Task: estimate the r2SCAN+D3(BJ) result for a nanosheet of YbOBr (space group P4/nmm) (1 layer thick) (remark: doubtful).
Answer: average nearest-neighbor distance 2.502 Å and thickness d from the bottommost to the topmost atom 5.629 Å

Q: What does r2SCAN give for the (010) face of InNi₄Sb (space group Cmcm) (d_slab = 8.7 Å)?
A: The average nearest-neighbor distance is 2.489 Å, the separation of the film's two opposite outermost atomic planes is 7.743 Å and the minimum nearest-neighbour distance is 2.393 Å.

Q: What does r2SCAN give for the (110) face of Al₂CuCo (space group Fm-3m) (d_slab = 10.2 Å)?
A: The average nearest-neighbor distance is 2.460 Å, the separation of the film's two opposite outermost atomic planes is 8.341 Å and the minimum nearest-neighbour distance is 2.397 Å.

Q: What does r2SCAN give for the (001) face of CoLaSr (space group Cmcm) (d_slab = 3.9 Å)?
A: The average nearest-neighbor distance is 2.512 Å, the separation of the film's two opposite outermost atomic planes is 3.494 Å and the minimum nearest-neighbour distance is 2.150 Å.

Task: estimate the r2SCAN result for the (010) surface of SrMgAgAl2 (space group Imm2) (6.8 Å film).
Answer: average nearest-neighbor distance 2.788 Å, separation of the film's two opposite outermost atomic planes 4.925 Å and minimum nearest-neighbour distance 2.547 Å

Q: What does r2SCAN give for the (100) face of Ag₃Au₂Mg₂ (space group C2/m) (d_slab = 8.8 Å)?
A: The average nearest-neighbor distance is 2.762 Å, the separation of the film's two opposite outermost atomic planes is 7.793 Å and the minimum nearest-neighbour distance is 2.703 Å.

Q: What does HSE06 give for the (110) face of Zr₃Ba₂O₈ (space group C2/m) (d_slab = 17.2 Å)?
A: The average nearest-neighbor distance is 2.119 Å, the separation of the film's two opposite outermost atomic planes is 15.46 Å and the minimum nearest-neighbour distance is 1.878 Å.

Q: What does r2SCAN give for the (110) face of AgBaAsTe₃ (space group P2₁/m) (d_slab = 7.8 Å)?
A: The average nearest-neighbor distance is 2.806 Å, the separation of the film's two opposite outermost atomic planes is 6.794 Å and the minimum nearest-neighbour distance is 2.601 Å.

Q: What does r2SCAN give for the (100) surface of Zr2Ti3Ge4 (space group P21/c) (13.0 Å film)?
A: The average nearest-neighbor distance is 2.600 Å, the separation of the film's two opposite outermost atomic planes is 11.96 Å and the minimum nearest-neighbour distance is 2.527 Å.

Task: estimate the PBEsol result for a (100)-cut slab of Al₈Ru (thickness ≈ 13 Å, indexed as {110} in the underlying cubic cell, Ti substituted for the outermost Al).
Answer: average nearest-neighbor distance 2.664 Å, thickness d from the bottommost to the topmost atom 11.16 Å and dNN between a substituted site and the rest of the film 2.665 Å

Q: What does PBEsol give for the (010) face of Fe₂ScYCGe₂ (space group Cm) (d_slab = 3.9 Å)?
A: The average nearest-neighbor distance is 2.074 Å, the separation of the film's two opposite outermost atomic planes is 3.031 Å and the minimum nearest-neighbour distance is 1.726 Å.

Q: What does r2SCAN give for the (11-20) surface of In2GaNSb2 (space group P3m1) (6.2 Å film)?
A: The average nearest-neighbor distance is 2.401 Å, the separation of the film's two opposite outermost atomic planes is 5.239 Å and the minimum nearest-neighbour distance is 2.085 Å.

Q: What does PBEsol give for the (100) face of GaInAuCa (space group C2/m) (d_slab = 15.6 Å)?
A: The average nearest-neighbor distance is 2.785 Å, the separation of the film's two opposite outermost atomic planes is 13.80 Å and the minimum nearest-neighbour distance is 2.628 Å.

Q: What does HSE06 give for the (11-20) surface of FrLuS2 (space group P63/mmc) (9.9 Å film)?
A: The average nearest-neighbor distance is 2.823 Å, the separation of the film's two opposite outermost atomic planes is 9.767 Å and the minimum nearest-neighbour distance is 2.539 Å.

Task: estimate the PBEsol result for the (10-10) face of Mn₅Si (space group P-62m) (d_slab = 3.7 Å) (remark: doubtful).
Answer: average nearest-neighbor distance 2.453 Å, separation of the film's two opposite outermost atomic planes 2.613 Å and minimum nearest-neighbour distance 2.436 Å

Task: estimate the PBEsol result for the (001) face of Al₃Co₂ (space group I4/mmm) (d_slab = 14.1 Å).
Answer: average nearest-neighbor distance 2.434 Å, separation of the film's two opposite outermost atomic planes 12.45 Å and minimum nearest-neighbour distance 2.409 Å